Simulation summary

compound  space group  system  method  result
monoclinic MnGe7SeTe7  Cm  -  HSE06 hybrid DFT  magnetic moment 0.31 Bohr magnetons per atom
monoclinic C10H16N4O4  P21/c  pressure: 3 GPa  HSE06+D3(BJ)  computed direct gap Eg,dir 4.804 eV
hexagonal BCl3  P63/m  pressure: 8 GPa  HSE06+D3  computed band-gap energy 5.26 eV
tetragonal Mn7InN2  P4/mmm  -  MACE-MPA-0 (machine-learned potential)  Hill shear modulus 78.74 GPa; VRH Young's modulus 197.5 GPa; elastic stiffness constant C11 230.4 GPa; elastic stiffness constant C12 80.14 GPa; elastic stiffness constant C13 85.11 GPa; elastic stiffness constant C33 242.8 GPa